First-principles data

tetragonal Zn$_5$NbZr$_4$ (P4/mmm), neutral vacant zinc site (Vac$_\text{Zn}$) (site 1 of 3), relative to the pure elements, supercell of 40 atoms by r2SCAN+SOC (remark: doubtful: it includes the strain energy of another functional's geometry) → E$_f$ 1.90 eV
Mg6InGa5 (C2/m), (010) surface, 6.4 Å film by HSEsol → average DOS within approximately ±0.2 eV of the Fermi level 0.399 states/eV per atom
hexagonal MoMnP$_2$ (P6$_3$/mmc) by DFT-r2SCAN → net magnetic moment μ 0.61 μB per atom
TaZrC, thin (110)-oriented layer, ~9 Å thick, indexed on the ordered crystal's axes, outermost C replaced by Ge by DFT-HSE06 → work function φ 3.85 eV